Nb2CAs MAX phase by r2SCAN meta-GGA => zz component of the As electric-field-gradient tensor in its principal axis system -4.58 ×10²¹ V/m², As quadrupolar asymmetry parameter η_Q 0.00, modulus of the arsenic nuclear quadrupole coupling e²Qq/h 34.4 MHz, As NQR frequency ν_NQR (highest line) 17.2 MHz
KSrCrF6 (P-31c) by r2SCAN+U => zz component of the F electric-field-gradient tensor in its principal axis system 7.49 ×10²¹ V/m², F quadrupolar asymmetry parameter η_Q 0.19
LiPuIr (P4/nmm) by r2SCAN meta-GGA => zz component of the Li electric-field-gradient tensor in its principal axis system -0.04 ×10²¹ V/m²
YNiZnSi2 (I-4m2) by r2SCAN meta-GGA => zz component of the Y electric-field-gradient tensor in its principal axis system 1.28 ×10²¹ V/m², Y quadrupolar asymmetry parameter η_Q 0.00, zz component of the Ni electric-field-gradient tensor in its principal axis system -0.93 ×10²¹ V/m², Ni quadrupolar asymmetry parameter η_Q 0.00, modulus of the nickel nuclear quadrupole coupling e²Qq/h 3.66 MHz, Ni NQR frequency ν_NQR (highest line) 1.83 MHz
Sr3Ru4Ga4 (I-43m, no. 217) by r2SCAN meta-GGA => zz component of the Sr electric-field-gradient tensor in its principal axis system -10.9 ×10²¹ V/m², Sr quadrupolar asymmetry parameter η_Q 0.00, modulus of the strontium nuclear quadrupole coupling e²Qq/h 80.6 MHz, Sr NQR frequency ν_NQR (highest line) 13.4 MHz, zz component of the Ru electric-field-gradient tensor in its principal axis system -6.53 ×10²¹ V/m², Ru quadrupolar asymmetry parameter η_Q 0.00
TiSnTe6 (C2/m, no. 12) by r2SCAN+rVV10 => zz component of the Ti electric-field-gradient tensor in its principal axis system -3.74 ×10²¹ V/m², Ti quadrupolar asymmetry parameter η_Q 0.10, modulus of the titanium nuclear quadrupole coupling e²Qq/h 22.4 MHz, Ti NQR frequency ν_NQR (highest line) 4.79 MHz, zz component of the Sn electric-field-gradient tensor in its principal axis system -17.0 ×10²¹ V/m², Sn quadrupolar asymmetry parameter η_Q 0.19
double perovskite Ba2LuRuO6 by r2SCAN meta-GGA => zz component of the O electric-field-gradient tensor in its principal axis system 5.73 ×10²¹ V/m², O quadrupolar asymmetry parameter η_Q 0.03, modulus of the oxygen nuclear quadrupole coupling e²Qq/h 3.55 MHz, O NQR frequency ν_NQR (highest line) 1.06 MHz
Rb2LiVBr6 (C2/m) by r2SCAN+U+rVV10 => zz component of the Rb electric-field-gradient tensor in its principal axis system 1.59 ×10²¹ V/m², Rb quadrupolar asymmetry parameter η_Q 0.15, modulus of the rubidium nuclear quadrupole coupling e²Qq/h 5.12 MHz, Rb NQR frequency ν_NQR (highest line) 2.57 MHz, zz component of the Li electric-field-gradient tensor in its principal axis system 0.025 ×10²¹ V/m², Li quadrupolar asymmetry parameter η_Q 0.07